DFT results

With r2SCAN, we obtain for HfCoZn (Cmcm) a volume of 14.8 Å³/atom.
Calculations on TiSnS2Te2 (P3m1) with rVV10 yield a volume of 26.0 Å³/atom.
With PBEsol, we obtain for ordered Cd<sub>1.5</sub>Zn<sub>1.5</sub>OTe<sub>2</sub> (Cm) a volume of 25.0 Å³/atom.
With r2SCAN, we obtain for KSrI<sub>3</sub> (Cmcm) (pressurized to 8 GPa) a volume of 32.3 Å³/atom.
Calculations on K<sub>3</sub>LuNb<sub>2</sub>O<sub>8</sub> (P-3m1) with r2SCAN+D3(BJ)-ATM yield a volume of 16.9 Å³/atom.
With PET-MAD-S 1.6+D3(BJ) (machine-learned potential), we obtain for ScBiSb<sub>2</sub>Se<sub>2</sub>Te<sub>4</sub> (Pm) ((010) biaxial strain, ε = +1%) a volume of 31.1 Å³/atom.
With r2SCAN+D3(BJ), we obtain for SnSi<sub>2</sub>P<sub>3</sub> (P1) a volume of 22.3 Å³/atom.
Calculations on ordered Mg<sub>0.5</sub>Cd<sub>0.25</sub>Zn<sub>0.25</sub>O (Amm2) with PET-OMAD-S+D3(BJ) (machine-learned potential) yield a volume of 12.6 Å³/atom.
Calculations on ordered Ba<sub>0.5</sub>Ca<sub>0.5</sub>AgAs<sub>0.5</sub>P<sub>0.5</sub> (C2/m) with HISS+SOC yield a volume of 24.1 Å³/atom.
Calculations on Hf<sub>3</sub>SnH (Pm-3m) with r2SCAN+SOC yield a volume of 17.3 Å³/atom.
Calculations on CaAg<sub>2</sub>Ga<sub>3</sub> (P6/mmm) with HSE12+SOC yield a volume of 19.5 Å³/atom.
With PBEsol, we obtain for CoNiCuSn<sub>2</sub> (P3m1) ((11-20) biaxial strain, ε = +1%) a volume of 15.5 Å³/atom.